ωB97M-V/SMD//B3LYP-D4 run on the second transition state in the aqueous cleavage of the Ge-O bond of Ge(SiH3)3-OH (a cluster model of SiGe) by acid hydrolysis with H3O⁺, 3 further explicit waters, etchant at 1 mol/L, associative path; at this point: Ge-O breaks and H transfer finished: Wiberg bond index of the Ge–O bond to the leaving group = 0.09, net atomic charge of the germanium centre from intrinsic atomic orbitals = 0.27 e, leaving O atom charge (IAO) = -0.76 e